compound  symmetry  system  method  remark  γ_surf [J/m²]
ordered Mg0.5Cd0.5Te(11-20) surface  #160  film 9.2 angstroms in thickness  HSE12  doubtful: it includes the strain energy of another functional's geometry  0.29